According to RPBE//r2SCAN+rVV10, the reaction O-H* + O-Sn(NMe2)3* → (O)2Sn(NMe2)2* + HNMe2 (later ligand exchange; following O-H* + Sn(NMe2)4 → O-Sn(NMe2)3* + HNMe2; the grafted Sn is bonded to one O and one OH of the surface) on hydroxylated rutile SnO2(110) with 4.7 terminal OH and 4.7 bridging OH per nm² (surface supercell of 1.29 nm²) (remark: not checked against measurements; other bonds change too; sensitive to the slab's thickness) has a reaction energy including product desorption of -0.37 eV, a pre-desorption reaction energy (to adsorbed products) of -0.24 eV and a desorption energy of the gas-phase product of -0.13 eV. At the transition-state theory on rev-vdW-DF2//r2SCAN+rVV10 level, the reaction O-H* + GaMe3 → O-GaMe2* + CH4 (first ligand exchange) on hydroxylated monoclinic ZrO2(-111), with 2.3 terminal OH, 2.3 bridging OH and 2.3 H2O per nm² (surface supercell of 1.33 nm²) (remark: r2SCAN+rVV10 missed its lab check on barriers) shows a log10 of the reaction rate per free site in s⁻¹ from the gas at 1 Torr and 100 °C of 2.0, a log10 of the reaction rate per free site in s⁻¹ from the gas at 1 Torr and 200 °C of 1.5, a log10 of the reaction rate per free site in s⁻¹ from the gas at 1 Torr and 300 °C of 1.1 and a log10 of the reaction rate per free site in s⁻¹ from the gas at 1 Torr and 400 °C of 0.9. According to PBEsol + Boltzmann transport with a constant relaxation time, YZnSn (P63/mmc) (r2SCAN structure) (remark: the same calculation in r2SCAN missed its lab check on Hall coefficients for a constant mean free path) has a low-field Hall coefficient R0 for H ∥ a at T = 295 K of -10.4 ×10⁻¹⁰ m³/C, a weak-field ordinary Hall constant at 295 K for a c-axis field (positive if hole-like) of 7.47 ×10⁻¹⁰ m³/C and a directional mean of the ordinary Hall coefficient for ωcτ ≪ 1 at 295 K (RH < 0 for electrons) of -4.42 ×10⁻¹⁰ m³/C. According to RPBE, a single Mo adatom on Rh(110) (remark: the same calculation in r2SCAN+rVV10 missed its lab check on barriers; the adatom is metastable, as it's lower once it enters or rearranges the surface) has a lowest-barrier direction's hop activation energy of 0.360 eV, an activation energy for adatom hopping in the second easiest direction of 1.665 eV and an activation barrier for atomic exchange between the adatom and the surface layer of 0.350 eV. According to PBE0-D3(BJ)//ωB97X-D3(BJ), the gas-phase dissociative ionization e⁻ + dmp → (CH3)2NCH2CH2CH⁺ (rearranged) + H + 2 e⁻ (parent molecule: 3-dimethylaminopropyl radical) (remark: not checked against measurements) has a thermodynamic threshold (T = 0 K) of 8.99 eV. At the rev-vdW-DF2 level, Si2Cl6 adsorbed on bare NiAl(110) (coverage 1.08 per nm², intact) (remark: the same calculation in r2SCAN+rVV10 missed its lab check; at best metastable, as a reacted form is lower in r2SCAN+rVV10) shows an adsorbate binding energy Eb (more negative = stronger binding) of -0.46 eV. According to DFT (r2SCAN), an In atom (bonded to 5 O; to 4 O without the defect; 3.80 Å from the defect) at an O vacancy (charge +2; the missing O was bonded to 3 In; nearest metals In at 2.2 Å, In at 2.3 Å, In at 2.6 Å, Ga at 3.3 Å and Zn at 3.7 Å) in reduced-density amorphous InGaZnO4 (ρ = 4.75 g cm⁻³) (remark: such values missed their lab check, which had only other elements; a learned potential made the glass; includes a lasting rearrangement of the glass) has a C_Q (e²qQ/h) of ¹¹⁵In of 161 MHz and an EFG asymmetry parameter η of 0.54. According to DFT (r2SCAN), an O atom (bonded to 4 In; 3.09 Å from the defect) at interstitial H (charge -1; as a hydroxyl; nearest metals In at 2.6 Å, In at 2.7 Å, In at 2.8 Å, In at 2.9 Å and In at 2.9 Å) in amorphous In2O3 (a-In2O3) (remark: not checked against measurements; a learned potential made the glass; it may ionize in a larger cell; metals trap two of the electrons, and in HSE06 such forms are almost never as stable as charge +1; includes a lasting rearrangement of the glass; without the cell's charged background, about 0.2 eV higher per unit of positive charge; with the core hole its sign may differ) has an O 1s binding energy shift without final-state effects, relative to the O average in the defect-free film of 0.29 eV and an O 1s binding energy shift in the initial-state approximation, relative to the same atom without the defect of -0.19 eV. According to DFT (r2SCAN), the bcc Mo(110) / 9 atomic planes of O-terminated monoclinic MoO2(010) / bcc W(110) junction (stacking sequence from the bottom, 12:3:12 surface-cell match, coherency strain at most 3.8%, relative azimuthal rotation of close-packed rows between neighbours 12° then 12°) (remark: an idealized interface; a layer is distorted or partly rebuilt; a lower structure may exist) has a d between MoO2 and overlying tungsten of 1.30 Å, a nearest-neighbour O–W spacing (minimum) between the MoO2 and the overlying W of 2.01 Å and a nearest-neighbour Mo–W spacing (minimum) between the MoO2 and the overlying W of 2.62 Å. According to DFT (r2SCAN), P21/c monoclinic ZrO2 with cation-site La (3.12%) and anion-site Cl (1.56%) (unstressed, disorder represented by a single Zr31LaO63Cl quasirandom cell) has a one third of the trace of the static dielectric tensor at fixed strain of 21.0, a lowest eigenvalue of the clamped static dielectric tensor of 17.4, an intermediate principal value of the clamped static dielectric tensor of 21.8 and an ε_max^S (static, largest principal value) of 23.9. According to r2SCAN ΔSCF on r2SCAN+rVV10 geometries, a Cl atom (in a molecule with no bond to the surface; bonded to 2 F) of intact adsorbed ClF3 on Ir(111)-(2×2) with 0.25 ML of O in fcc sites (θ = 0.98 nm⁻²) (remark: not checked against measurements; partly dissociated, with a bond stretched by over 18%; at best metastable, as a reacted form is lower) has an initial-state Cl 2p3/2 binding energy shift (vs. Cl bound to 3 F in gaseous ClF3, work function of the adsorbate-free surface added) of -0.54 eV. According to r2SCAN + transition-state theory with a kT/h prefactor, normal O site near the interface of an amorphous Al2O3 film on amorphous InGaZn4O7 (3.0 Å into the amorphous Al2O3 from interface 1, total charge +1, reaction: O-H → H on another O, sought towards the channel's middle) (remark: one path at one site in one model; not checked against measurements) has a log10 of the forward rate constant (s⁻¹) from the ZPE-corrected barrier at 125 °C of 8.9, a log10 of the forward rate constant (s⁻¹) from the ZPE-corrected barrier at 400 °C of 10.7, a zero-point-corrected log10 of the reverse reaction rate in s⁻¹ at 125 °C of -7.6 and a zero-point-corrected log10 of the reverse reaction rate in s⁻¹ at 400 °C of 1.0. At the HISS level, rhenium substituting for hafnium in monoclinic HfO2 (P21/c) (spin state with total moment 1 μB for defect charge -4 and 0 μB for defect charge -5) (remark: an unsure charge correction; this method missed its lab check) shows a (4-/5-) defect level above the top of the valence band of 5.94 eV and a (4-/5-) defect level below the bottom of the conduction band of 0.64 eV. At the HSE06 at r2SCAN's lattice level, aluminum substituting for silicon in sinoite (Si2N2O) (defect charge -1, C1 point symmetry) shows an Al–O bond length at the defect of 1.715 Å. At the HISS level, a missing O atom near the interface of noncrystalline Al2O3 with the β-Ga2O3(-201) surface (1.1 Å from interface 1 on the amorphous Al2O3 side) (remark: one site in one model; shallow levels aren't counted; a lower structure may be missing) shows a stable charge with the Fermi level at the VBM of β-Ga2O3 of 2 e and a stable charge with the Fermi level at the CBM of β-Ga2O3 of 0.00 e. According to r2SCAN+rVV10, a 6-atom Mg cluster on W(110) (lowest flat-lying form) has a r_min(Mg-Mg) within the cluster of 3.03 Å, a shortest interatomic distance to W in the surface of 2.78 Å, a Bader net charge on the supported cluster (positive = electron-deficient) of 6.93 e, a net spin magnetization of the cluster by Hirshfeld partitioning of 0.0 μ_B and an E_adh (vs. isolated cluster at its as-adsorbed geometry, positive if bound) of 13.20 eV. At the HSE06-D3(BJ)//r2SCAN+rVV10 level, the reaction CH3* + H* → CH4(g) (recombinative desorption) at the two atoms of the upper terrace's last dimer (Si-CH3 and Ge-H) on H-covered Si(001)-(2×1) with rebonded SB step edges, apart from the reacting sites (surface supercell of 4.73 nm²) (remark: not checked against measurements) shows a reaction energy including product desorption of 1.56 eV, a pre-desorption reaction energy (to adsorbed products) of 1.36 eV and a desorption energy of the gas-phase product of 0.20 eV. At the r2SCAN+rVV10 level, polar orthorhombic (Pca21) Hf0.5Zr0.5O2 with Ce on 6.25% of the cation sites ((111) film at 0% biaxial strain, one quasi-random Hf15Zr15Ce2O64 cell, single domain, axis 1 the long one and 3 along the polarization as counted from fluorite) shows a clamped-ion piezoelectric coefficient e33 of 0.64 C/m2, an ion-relaxation contribution to e33 of -2.20 C/m2 and a C33 (clamped-ion) of 430 GPa. According to DFT (r2SCAN), P at the coincidence interface of Ir(111) with N-terminated TiN(111) (substituting on the most compressed Ir site, one solute atom per 1.02 nm², matched at 16:13 surface cells, rotated by 13.9°, TiN strained by 0.8% and 0.8%) (remark: not checked against measurements; an idealized interface, with no sites tried inside the TiN) has an impurity segregation energy with respect to the substitutional position in bulk Ir (negative = attractive) of -1.38 eV. According to ωB97M-V//ωB97X-D3(BJ), gaseous Mo(CNMe) (name: (methyl isocyanide)molybdenum) (remark: not checked against measurements; spin-contaminated) has a vertical photodetachment energy of the anion of 0.86 eV. At the r2SCAN+rVV10 level, adsorption structure of TiBr4 on bare, non-hydroxylated α-Al2O3(0001) (molecular adsorption, coverage 0.73 nm⁻²) (remark: partly dissociated, with a bond stretched by over 18%) shows a net Bader charge of the adsorbate of -0.45 e and a ΔE_vac on adsorption of 0.52 eV. At the ωB97M-V//PBE0-D3(BJ) level, the gas-phase reaction ZrCl3(NEtMe) → ZrHCl3 + MeN=CHMe (remark: not checked against measurements) shows a reaction enthalpy at 298 K of 212.8 kJ/mol, a reaction Gibbs free energy at 298 K and 1 bar of 164 kJ/mol, a reaction Gibbs free energy at 500 K and 1 bar of 127 kJ/mol and a reaction Gibbs free energy at 700 K and 1 bar of 91 kJ/mol. According to LAK on r2SCAN+rVV10 geometries, 2H-MoSe2 (P63/mmc) with 6.25% of the Se atoms replaced by As (2.0×10²¹ cm⁻³) (layered crystal in bulk form, neutral dopant superlattice, r2SCAN+rVV10 cell parameters of the undoped host, SOC excluded) (remark: not checked against measurements) has a valence band maximum minus Fermi energy for the pristine crystal with an equal number of holes in the rigid-band picture of 0.464 eV and a g(EF) of the undoped host in the rigid-band model at equal hole concentration of 1.3e+22 per eV per cm³. At the DFT (r2SCAN) level, an O atom (bonded to 3 Ga; 3.21 Å from the defect) at interstitial H (charge -1; as a hydroxyl; nearest metals Ga at 2.4 Å, Ga at 2.5 Å, Ga at 2.5 Å, Ga at 2.6 Å and Ga at 2.9 Å) in amorphous Ga2O3 (remark: not checked against measurements; a learned potential made the glass; metals trap two of the electrons, and in HSE06 such forms are almost never as stable as charge +1; without the cell's charged background, about 0.2 eV higher per unit of positive charge; with the core hole its sign may differ) shows an O 1s binding energy shift without final-state effects, relative to the O average in the defect-free film of -0.27 eV and an O 1s binding energy shift in the initial-state approximation, relative to the same atom without the defect of -0.33 eV. At the RPBE//rev-vdW-DF2 level, CH3CCHCCH on Mo(321) (remark: the same calculation in rev-vdW-DF2 missed its lab check) shows a formation energy relative to CH4(g) and H2(g) of 4.60 eV. According to r2SCAN on HSE06 geometries, B on C's site next to interstitial H in 4H-SiC (P63mc) (4H polytype, charge -1, spin 1/2, on the quasi-cubic site of C, about Cs symmetry, nucleus: C with 4 Si at 1.87 to 1.89 Å, 3.44 Å from the atom with the most spin) (remark: this charge is never the stable one) has a net unpaired spin inside the atomic Voronoi polyhedron of 0.025 electrons. According to PBEsol + a Boltzmann size-effect model, NiAs-type SnIr (P63/mmc) (monocrystalline, zero surface specularity, mean over crystallographic orientations) (remark: not checked against measurements; its bulk resistivity comes from a calculation that missed its lab check) has an electrical resistivity as a 5 nm thin film at 295 K of 21.4 μΩ·cm, an electrical resistivity as a 10 nm thin film at 295 K of 16.1 μΩ·cm, an electrical resistivity as a 20 nm thin film at 295 K of 13.2 μΩ·cm and an electrical resistivity as a 50 nm thin film at 295 K of 11.4 μΩ·cm. According to PBEsol on HSE06 geometries, a vacancy of Si in α-quartz SiO2 (P3221) (charge -1, spin 1/2, about C1 symmetry) (remark: this charge is never the stable one) has a summed spin population Σρ(O) of 0.99 electrons and a summed spin population Σρ(Si) of 0.01 electrons. According to r2SCAN+rVV10, monoclinic Hf0.5Zr0.5O2 (P21/c) (εxx = εyy = 0% referred to the polar phase's (011) plane, this phase's own lowest-energy orientation, one SQS realization, Hf16Zr16O64) (remark: not checked against measurements) has a one third of the trace of the static dielectric tensor at fixed strain of 23.8, a static permittivity normal to the film (at fixed strain, with its long axis at about 45° to the film's normal, its twofold axis in the film's plane and the normal within its acute angle) of 19.8, a tr(ε∞)/3 of 4.73, a lowest eigenvalue of the clamped static dielectric tensor of 16.6, an intermediate principal value of the clamped static dielectric tensor of 25.3 and an ε_max^S (static, largest principal value) of 29.4. According to scalar-relativistic PBE0, an isolated pair of neutral Mg and P atoms (lowest electronic state found, relative to the separate atoms) (remark: not checked against measurements) has an energy relative to the separated atoms at R = 0.4 Å of 872.8 eV, an energy relative to the separated atoms at R = 0.45 Å of 673.1 eV, an energy relative to the separated atoms at R = 0.5 Å of 520.9 eV, an energy relative to the separated atoms at R = 0.6 Å of 294.8 eV, an energy relative to the separated atoms at R = 0.7 Å of 173.3 eV and an energy relative to the separated atoms at R = 0.8 Å of 107.6 eV. According to r2SCAN-D4//ωB97X-D3(BJ), the process MoBr2(g) + e⁻ → MoBr(g) + Br⁺(g) + 2e⁻ (remark: not checked against measurements) has a thermodynamic threshold (T = 0 K) of 15.18 eV. According to HSE06 on r2SCAN geometries, an H atom (neighbours Ga at 1.68 Å (which has 3 O), Ga at 1.89 Å (4 O); nearest O at 2.67 and 2.71 Å) at an O vacancy holding one H (charge -1; as H on metal; the missing O was bonded to 1 In and 2 Ga; nearest metals Ga at 1.8 Å, Ga at 2.0 Å, Ga at 2.8 Å, In at 3.0 Å and Zn at 3.3 Å) in amorphous In-Ga-Zn oxide (In:Ga:Zn = 1:3:2) (remark: such values missed their lab check, which had only other elements; a learned potential made the glass; metals trap two of the electrons, and in HSE06 such forms are almost never as stable as charge +1; includes a lasting rearrangement of the glass) has a ²H quadrupole coupling C_Q (eQV_zz/h) of 0.073 MHz and an EFG asymmetry parameter η of 0.18.